First-principles data

r2SCAN+rVV10 predicts that a (100)-oriented surface of BiPt₂KFr₃Sb₃ [Pm] has a surface energy γ of 0.25 J/m2.
r2SCAN+rVV10 predicts that a (100)-oriented surface of Sn₂Be₂As₃P [C2] has a surface energy γ of 1.08 J/m2.
r2SCAN gives a (001)-oriented surface of Fe₃₂AsSe₈S₂₃ [Cmm2] a surface energy γ of 0.05 J/m2.
r2SCAN gives a (021)-oriented surface of WLaO₃ [Pnma] a surface energy γ of 1.31 J/m2.
r2SCAN gives a (101)-oriented surface of ordered Sn₀.₅Ge₀.₅ [Pmma] a surface energy γ of 0.58 J/m2.
r2SCAN predicts that a (100)-oriented surface of AlPO₄ [Cmmm] has a surface energy γ of 0.69 J/m2.
r2SCAN+rVV10 gives a (111̄)-oriented surface of SnGeS₃ [C2/m] a surface energy γ of 0.14 J/m2.
r2SCAN predicts that a (112̄0)-oriented surface of AlGa₄Cu₃V₁₂N₄ [R3] has a surface energy γ of 2.51 J/m2.
r2SCAN predicts that a (103)-oriented surface of Al₂RhNi [P4/mmm] (spin-paired calculation) has a surface energy γ of 2.06 J/m2.
r2SCAN gives a (100)-oriented surface of Ag₂SrO₂ [I4₁/amd] a surface energy γ of 0.62 J/m2.
r2SCAN gives a (211)-oriented surface of TiCsS₂ [I4̄m2] a surface energy γ of 0.19 J/m2.
r2SCAN+rVV10 gives a (101)-oriented surface of NbSbS₃ [Pnma] a surface energy γ of 0.44 J/m2.